{"formula": "Sc2ZrN3", "sg": "P-3m1", "xc": "DFT-r2SCAN", "PDOS(E_F) of scandium 3d orbitals per eV per atom of Sc": 0.17, "PDOS(E_F) of zirconium 4d orbitals per eV per atom of Zr": 0.42, "PDOS(E_F) of nitrogen 2p orbitals per eV per atom of N": 0.064}
{"formula": "rhombohedral BaCu2Zn", "sg": "R-3m, rhombohedral", "xc": "DFT-r2SCAN", "number of electrons in occupied 5p states per Ba atom": 6.0, "centroid of the occupied Ba 5p PDOS (E_F = 0) [eV]": -14.21, "number of electrons in occupied 3d states per Cu atom": 9.8, "centroid of the occupied Cu 3d PDOS (E_F = 0) [eV]": -3.13, "number of electrons in occupied 3d states per Zn atom": 10, "centroid of the occupied Zn 3d PDOS (E_F = 0) [eV]": -7.43}
{"formula": "ZnInAlO4", "sg": "Cmcm", "xc": "r2SCAN shifted to the HSE06 gap", "n_a(589 nm)": 1.86, "n (E ∥ b, λ = 589 nm)": 1.88, "n (E ∥ c, λ = 589 nm)": 1.88}
{"formula": "rhombohedral PdPtAgB", "sg": "R3m, rhombohedral", "xc": "DFT-r2SCAN", "real part of the dielectric constant at a wavelength of 633 nm": -7.2, "absorptive part ε_2 of the complex permittivity for 633 nm light": 18}
{"formula": "trigonal Li3TbBi2", "sg": "P-3m1, trigonal", "xc": "DFT-r2SCAN", "bulk modulus B [GPa]": 42}
{"formula": "tetragonal CaFeAgP", "sg": "P4/nmm, tetragonal", "xc": "DFT-r2SCAN", "shear elastic modulus [GPa]": 23.7, "Young's modulus [GPa]": 63.3, "Poisson ratio": 0.33, "density [g cm⁻³]": 5.12, "modulus of hydrostatic compression [GPa]": 60.2, "universal anisotropy factor A_U": 4.8}
{"formula": "monoclinic ordered Cs0.5Rb0.5TlF2", "sg": "P2/m, monoclinic", "xc": "DFT-r2SCAN", "theoretical smallest valence-to-conduction band separation at the same k-point [eV]": 3.78, "theoretical E_g (with SOC) [eV]": 3.55}
{"formula": "tetragonal Ti2Pd2AlSb", "sg": "I-42d, tetragonal", "xc": "DFT-HSE06", "theoretical band-gap energy [eV]": 0.86}
{"formula": "monoclinic RbSn3Cl7", "sg": "C2/m, monoclinic", "xc": "r2SCAN+rVV10", "conduction-band density-of-states effective mass [m_e]": 1.1, "conduction band effective density of states N_c at 300 K [per cm³]": 2.9e+19, "splitting between the lowest and second-lowest conduction bands [eV]": 0.68, "effective mass of a hole (m*_h) [m_e]": 1.3, "m_dh* [m_e]": 3.1, "N_v at 300 K [per cm³]": 1.4e+20}
{"formula": "C14H12Cl2Te2", "sg": "C2/c", "xc": "r2SCAN+rVV10 shifted to the HSE06 gap", "lowest photon energy with direct absorption coefficient α_dir ≥ 1 μm⁻¹ [eV]": 3.23, "theoretical optical absorption onset relative to E_g [eV]": 0.32, "lowest photon energy with direct absorption coefficient α_dir ≥ 10 μm⁻¹ [eV]": 4.03, "absorption coefficient at 589 nm from direct transitions [per μm]": 0.00, "ideal solar conversion efficiency of a 0.5 micron thick PV cell without phonon-assisted absorption [%]": 3.1}
{"formula": "tetragonal K4Al2Nb11O20F", "sg": "I4/mmm, tetragonal", "xc": "DFT-r2SCAN", "splitting of the top two valence bands [eV]": 0.00}
{"formula": "TlTiSn2Cl8", "sg": "P-1", "xc": "r2SCAN+U+rVV10", "first-neighbor distance r(Ti–Cl) [Å]": 2.37, "first-neighbor distance r(Sn–Cl) [Å]": 2.58, "first-neighbor distance r(Tl–Cl) [Å]": 3.13}